DFT results

PBEsol ΔSCF on r2SCAN+rVV10 geometries gives a surface O atom (bonded to 2 Hf, and to Mo of the adsorbate; 0.3 Å below the adsorbate-free surface's top heavy atom) beside intact adsorbed MoF6 on fluorinated (001)-oriented m-HfO$_2$ slab with 7.6 bridge-bonded F atoms per nm² (coverage 0.95 per nm²) (remark: its lab check passed, but had no case like this; one of several forms of this termination; the surface is metastable, as it has a lower form; partly dissociated, with a bond stretched by over 18%; at best metastable, as a reacted form is lower) a BE(O 1s) relative to E$_{vac}$ of the surface prior to adsorption (single-line experimental calibration) of 537.91 eV and an O 1s relative binding energy (substrate line set to zero) of 1.39 eV.

HSE06 ΔSCF on r2SCAN+rVV10 geometries gives an O atom (in C12H29O4Zr; bonded to C and Zr; one of 3 alike) of reacted Zr(OiPr)4 (turned into C12H29O4Zr (with H from the slab, on O)) on α-cristobalite SiO2(101) with 4.9 single silanols per nm² (coverage 0.61 per nm²) (remark: its lab check passed, but had no case like this; other products may be lower) a BE(O 1s) relative to E$_{vac}$ of the surface prior to adsorption (single-line experimental calibration) of 535.77 eV and an O 1s relative binding energy (substrate line set to zero) of -2.18 eV.

PBEsol ΔSCF on r2SCAN+rVV10 geometries gives an O atom (in a molecule with no bond to the surface; bonded to C and Si; one of 4 alike) of intact adsorbed Si(OEt)4 on hydroxyl-covered (0001) face of alpha-Al$_2$O$_3$ bearing 15.3 bridged OH groups per square nanometre (coverage 0.73 per nm²) (remark: its lab check passed, but had no case like this) a BE(O 1s) relative to E$_{vac}$ of the surface prior to adsorption (single-line experimental calibration) of 537.09 eV and an O 1s relative binding energy (substrate line set to zero) of 2.75 eV.

HSE06 ΔSCF on r2SCAN+rVV10 geometries predicts that a surface O atom (bonded to 2 Zr, and to Hf of the adsorbate; 0.2 Å below the adsorbate-free surface's top heavy atom) beside the adsorbed product of the step O-H* + O-Hf(NEtMe)3* → (O)2Hf(NEtMe)2* + HNEtMe (earlier: Hf(NEtMe)4 binds at O-H and loses NEtMe as HNEtMe) on hydroxylated monoclinic ZrO2(001), with 7.5 bridging OH per nm² (coverage 0.93 per nm²) (remark: its lab check passed, but had no case like this; the product may have lower forms) has a BE(O 1s) relative to E$_{vac}$ of the surface prior to adsorption (single-line experimental calibration) of 535.70 eV and an O 1s relative binding energy (substrate line set to zero) of 0.66 eV.

HSE06 ΔSCF on r2SCAN+rVV10 geometries gives a surface O atom (bonded to Zn, and to In of the adsorbate; 0.7 Å above the adsorbate-free surface's top heavy atom) beside the adsorbed product of the step O-H* + In(NMe2)3 → O-In(NMe2)2* + HNMe2 on hydroxylated w-ZnO(0001) with a bridging OH coverage of 5.6 nm⁻² (coverage 0.92 per nm²) (remark: its lab check passed, but had no case like this; the slab has an unscreened polarization field; the slab's own field lowers the top's lines by roughly 0.2 eV against the substrate's; the product may have lower forms) a BE(O 1s) relative to E$_{vac}$ of the surface prior to adsorption (single-line experimental calibration) of 531.43 eV and an O 1s relative binding energy (substrate line set to zero) of -1.68 eV.

r2SCAN ΔSCF on r2SCAN+rVV10 geometries gives an O atom (bonded to N, and to Al of the surface) of intact adsorbed N2O on bare AlN(10$\bar{1}$0) surface (coverage 1.08 per nm²) (remark: its lab check passed, but had no case like this) a BE(O 1s) relative to E$_{vac}$ of the surface prior to adsorption (single-line experimental calibration) of 536.48 eV.

r2SCAN ΔSCF on r2SCAN+rVV10 geometries gives a surface O atom (bonded to 5 La; 3.3 Å below the adsorbate-free surface's top heavy atom) beside the adsorbed product of the step O-Zr(NEtMe)3* + H2O → O-Zr(NEtMe)2(OH)* + HNEtMe (earlier: Zr(NEtMe)4 binds at O-H and loses NEtMe as HNEtMe) on hydroxylated hexagonal La$_2$O$_3$(0001) with a surface OH concentration of 10.0 × 10¹⁴ cm⁻² (coverage 0.83 per nm²) (remark: its lab check passed, but had no case like this; one of several forms of this termination; the surface is metastable, as it has a lower form; the product may have lower forms; a little less sure, as it converged slowly) a BE(O 1s) relative to E$_{vac}$ of the surface prior to adsorption (single-line experimental calibration) of 531.66 eV.